With r²SCAN, we obtain for LuBr2F (Immm) a computed E_gap of 4.28 eV.